First-principles data

bare Ir(111), C atom (bonded to O and Mo, and to Ir of the surface; one of 3 alike) of intact adsorbed Mo(CO)6, coverage 0.98 per nm²
functional: r2SCAN ΔSCF on r2SCAN+rVV10 geometries
remark: not checked against measurements; at best metastable, as a reacted form is lower
C 1s core-level shift (work function of the adsorbate-free surface added) with respect to C bound to O and Mo in gaseous molybdenum hexacarbonyl: -1.94 eV
initial-state part of the C 1s shift (relative to C bonded to O and Mo in gaseous hexacarbonylmolybdenum, after adding the adsorbate-free surface's work function): 0.70 eV
final-state (screening) part of the C 1s shift (relative to C bonded to O and Mo in gaseous hexacarbonylmolybdenum, after adding the adsorbate-free surface's work function): -2.64 eV